HSE gives the lanthanum-tungsten pair (La_Hf–W_Hf) in ZrHfO4 in Pc, monoclinic (polar orthorhombic phase, Hf and Zr in alternate (001) planes, charge -1, spin 1, about C1 symmetry, nucleus: O with 1 W at 2.07 Å, 1 Hf at 2.14 Å and 1 Zr at 2.15 Å, 2.07 Å from the atom with the most spin) a principal ¹⁷O hyperfine value (smallest in size) of 0.64 MHz, a principal ¹⁷O hyperfine value (middle in size) of -1.04 MHz, a principal ¹⁷O hyperfine value (largest in size) of 5.94 MHz and a core-polarization part of the isotropic ¹⁷O hyperfine coupling of 1.20 MHz.

HSE gives the tantalum-nitrogen pair (Ta_Hf–N_i) in monoclinic HfO2 (charge -3, spin 1/2, about C1 symmetry, nucleus: O with 3 Hf at 2.04 to 2.19 Å, part of the defect, 3.21 Å from the atom with the most spin) a principal ¹⁷O hyperfine value (smallest in size) of -4.13 MHz, a principal ¹⁷O hyperfine value (middle in size) of -4.64 MHz, a principal ¹⁷O hyperfine value (largest in size) of -17.6 MHz and a core-polarization part of the isotropic ¹⁷O hyperfine coupling of 3.44 MHz.

HSE gives the gallium-sulfur pair (Ga_Si–S_O) in alpha-quartz SiO2 (charge 0, spin 1/2, about C1 symmetry, nucleus: O with 2 Si at 1.59 to 1.62 Å, 3.02 Å from the atom with the most spin) a principal ¹⁷O hyperfine value (smallest in size) of 1.97 MHz, a principal ¹⁷O hyperfine value (middle in size) of 2.04 MHz, a principal ¹⁷O hyperfine value (largest in size) of -12.1 MHz and a core-polarization part of the isotropic ¹⁷O hyperfine coupling of 3.71 MHz.

HSE gives a substitutional zinc impurity at the yttrium site (Zn_Y) in cubic Y2O3 (charge +2, spin 3/2, on the Y site with 6 O at a mean 2.28 Å, about C3 symmetry, nucleus: O with 4 Y at 2.26 to 2.31 Å, 2.82 Å from the atom with the most spin, mean of 3 alike) (remark: a lower, rearranged state exists; the ground state is unsure) a principal ¹⁷O hyperfine value (smallest in size) of 0.53 MHz, a principal ¹⁷O hyperfine value (middle in size) of 0.63 MHz, a principal ¹⁷O hyperfine value (largest in size) of -4.45 MHz and a core-polarization part of the isotropic ¹⁷O hyperfine coupling of 1.38 MHz.